Simulation summary

Hg₄FeHf (F-43m, cubic) | mBEEF | electronic density of states near the Fermi level (within about 0.2 eV) 0.491 states/eV per atom | spin polarization near EF -5.34 % | largest local spin magnetic moment μ_spin 3.094 Bohr magnetons
AuMnF₆ (R-3, rhombohedral) | PBEsol | electronic density of states near the Fermi level (within about 0.2 eV) 0.593 states/eV per atom | spin polarization near EF 98.49 % | largest local spin magnetic moment μ_spin 2.706 Bohr magnetons
PbPd₅Re (P4/mmm, tetragonal) | PBEsol | electronic density of states near the Fermi level (within about 0.2 eV) 0.949 states/eV per atom
Sn₄Cu₃ (P-3m1, trigonal) | LDA | electronic density of states near the Fermi level (within about 0.2 eV) 0.354 states/eV per atom
PdCo₄Ni (P3m1, trigonal) | r2SCAN | electronic density of states near the Fermi level (within about 0.2 eV) 0.699 states/eV per atom | spin polarization near EF -59.99 % | largest local spin magnetic moment μ_spin 1.968 Bohr magnetons
Ga₂Mg₅Ba (Immm, orthorhombic) | PBEsol | electronic density of states near the Fermi level (within about 0.2 eV) 0.413 states/eV per atom
Rh₃P₂ (P-4m2, tetragonal) | MS0 | electronic density of states near the Fermi level (within about 0.2 eV) 0.459 states/eV per atom
AgCuCo₆ (Pmm2, orthorhombic) | HSE06 (remark: doubtful: the cells may be in different spin or electronic states, so their differences needn't come from the stated change) | electronic density of states near the Fermi level (within about 0.2 eV) 0.300 states/eV per atom | spin polarization near EF -25.88 % | largest local spin magnetic moment μ_spin 2.160 Bohr magnetons
Bi₂ZnCdBa (Cmc2₁, orthorhombic) | r2SCAN | electronic density of states near the Fermi level (within about 0.2 eV) 0.189 states/eV per atom
W₃Ti₂Ta₃ (Immm, orthorhombic), -0.8% [001] uniaxial strain | HISS | electronic density of states near the Fermi level (within about 0.2 eV) 0.674 states/eV per atom | strain energy per atom 0.881 meV per atom | uniaxial stress σ (positive in tension) -1.952 GPa
BaPdSn2 (Cmcm) | r2SCAN | electronic density of states near the Fermi level (within about 0.2 eV) 0.504 states/eV per atom
ZrVS₂Se₂ (P-3m1, trigonal), under an applied pressure of 3 GPa | rev-vdW-DF2 (remark: doubtful: the average over energy may be far from the value at the Fermi level itself, and can even change the other way) | electronic density of states near the Fermi level (within about 0.2 eV) 0.377 states/eV per atom | spin polarization near EF 24.82 %
Sn₂IrCa (Cmcm, orthorhombic), [010]–[001] shear strain: +4.5% | PBEsol | electronic density of states near the Fermi level (within about 0.2 eV) 0.373 states/eV per atom | strain energy per atom 6.158 meV per atom | shear component of the stress tensor 1.995 GPa
TaCu8 (I4/mmm), on the lattice of TaCo8 | PBEsol | electronic density of states near the Fermi level (within about 0.2 eV) 0.533 states/eV per atom
InAlSb2 (P63mc), on the lattice of GaAlSb2 | mBEEF | electronic density of states near the Fermi level (within about 0.2 eV) 0.313 states/eV per atom
W₂V (I4/mmm, tetragonal), cell parameters taken from VMn₂ | PBEsol | electronic density of states near the Fermi level (within about 0.2 eV) 0.400 states/eV per atom | avg. Fermi velocity vF 9.454 10⁵ m/s
Ru4Ir3RhCo2 (C2) | optB88-vdW+SOC | electronic density of states near the Fermi level (within about 0.2 eV) 1.026 states/eV per atom | largest local spin magnetic moment μ_spin 0.414 Bohr magnetons | maximum absolute site-resolved orbital moment m_orb 0.017 Bohr magnetons
CrCoPr₂O₆ (R-3, rhombohedral) | PBEsol | electronic density of states near the Fermi level (within about 0.2 eV) 1.689 states/eV per atom | spin polarization near EF 99.68 % | largest local spin magnetic moment μ_spin 2.088 Bohr magnetons
Al₃CuPtNi (Pmm2, orthorhombic), under an applied pressure of 7.5 GPa | r2SCAN | electronic density of states near the Fermi level (within about 0.2 eV) 0.392 states/eV per atom
ZrHf₅O₃ (R3, rhombohedral) | SCAN | electronic density of states near the Fermi level (within about 0.2 eV) 0.225 states/eV per atom
Zr2B3 (Cmcm), +1% uniaxial strain along [001] | vdW-DF2 | electronic density of states near the Fermi level (within about 0.2 eV) 0.383 states/eV per atom
RhPd2Pt2 (C2/m) | LDA | electronic density of states near the Fermi level (within about 0.2 eV) 1.911 states/eV per atom
SnPt₅P (P4/mmm, tetragonal) | PBEsol | electronic density of states near the Fermi level (within about 0.2 eV) 0.359 states/eV per atom | Voigt–Reuss–Hill shear modulus 43.95 GPa | Hill-averaged Young's modulus 123.9 GPa | elastic stiffness coefficient c11 296.9 GPa | elastic stiffness coefficient c12 246.9 GPa | elastic stiffness coefficient c13 163.1 GPa
UPt2Ge2 (P4/nmm) | r2SCAN | electronic density of states near the Fermi level (within about 0.2 eV) 0.774 states/eV per atom | spin polarization near EF 30.22 % | largest local spin magnetic moment μ_spin 2.363 Bohr magnetons
AgHg₃ (Pmm2, orthorhombic) | HSE06 | electronic density of states near the Fermi level (within about 0.2 eV) 0.270 states/eV per atom | avg. Fermi velocity vF 11.09 10⁵ m/s
TiCoCu (I4mm) | LDA (VWN) | electronic density of states near the Fermi level (within about 0.2 eV) 0.884 states/eV per atom | avg. Fermi velocity vF 1.874 10⁵ m/s | spin polarization near EF -10.19 % | largest local spin magnetic moment μ_spin 0.388 Bohr magnetons
SnSiP₂ (I-42d, tetragonal) | LAK | electronic density of states near the Fermi level (within about 0.2 eV) 0.140 states/eV per atom
ZnAuNi₂ (I4/mmm, tetragonal), -1.5% isotropic strain within the (001) plane | PBEsol (remark: doubtful: the average over energy may be far from the value at the Fermi level itself, and can even change the other way) | electronic density of states near the Fermi level (within about 0.2 eV) 0.888 states/eV per atom
Sn₆NO (R-3, rhombohedral), cell parameters taken from V₆NO | r2SCAN | electronic density of states near the Fermi level (within about 0.2 eV) 0.475 states/eV per atom
Pt₃Rh₃IrFe₂ (Cm, monoclinic), +1% isotropic strain within the (010) plane | HSE06 (remark: not the ground state) | electronic density of states near the Fermi level (within about 0.2 eV) 0.569 states/eV per atom | spin polarization near EF -9.42 % | largest local spin magnetic moment μ_spin 3.642 Bohr magnetons
RuCo₂Ti₃Si₃ (Cm, monoclinic) | GAM | electronic density of states near the Fermi level (within about 0.2 eV) 0.711 states/eV per atom
Pt2HgSn4 (R-3m) | r2SCAN | electronic density of states near the Fermi level (within about 0.2 eV) 0.328 states/eV per atom